Simulation summary

[ωB97M-V/SMD//B3LYP-D4] first transition state in the aqueous oxidation of the Si-Si bond of SiF3-SiF3 (a cluster model of silicon) by HO2⁻, 3 further explicit waters, etchant at 1 mol/L, multistep oxidation; at this point: Si-O forms: Wiberg bond order between the central Si and the leaving Si = 0.83, central Si atomic charge (IAO) = 1.62 e, IAO-derived partial atomic charge on the Si being displaced = 1.65 e, Wiberg bond order of the Si–O bond being formed = 0.04
[ωB97M-V/SMD//B3LYP-D4] first transition state in the aqueous oxidation of the Si-Si bond of Si(OH)3-SiH2PH2 (a cluster model of phosphorus-doped silicon) by peracetic acid, 3 further explicit waters, etchant at 1 mol/L, multistep oxidation; at this point: Si-O forms and H transfer: Wiberg bond order between the central Si and the leaving Si = 0.86, central Si atomic charge (IAO) = 1.54 e, IAO-derived partial atomic charge on the Si being displaced = 0.27 e, Wiberg bond order of the Si–O bond being formed = 0.28
[ωB97M-V/SMD//B3LYP-D4] Si(OH)3-SiH(SiH3)2 silicon model cluster at the second transition state of aqueous HO2⁻ oxidation of its Si-Si bond, 3 further explicit waters, etchant at 1 mol/L, multistep oxidation; at this point: Si-O forms, Si-Si breaks, O-O breaks and H transfer: Wiberg bond order between the central Si and the leaving Si = 0.56, central Si atomic charge (IAO) = 1.67 e, IAO-derived partial atomic charge on the Si being displaced = -0.10 e
[ωB97M-V/SMD//B3LYP-D4] first intermediate in the aqueous cleavage of the Si-Si bond of SiH-Si at a corner of a ten-atom cage cut from silicon and capped with H, as on a (111) face (a cluster model of silicon) by OH⁻, 3 further explicit waters, etchant at 1 mol/L, associative path; at this point: adduct: Wiberg bond order between the central Si and the leaving Si = 0.44, central Si atomic charge (IAO) = 0.52 e, IAO-derived partial atomic charge on the Si being displaced = -0.13 e, WBI of the newly formed Si–O bond = 0.50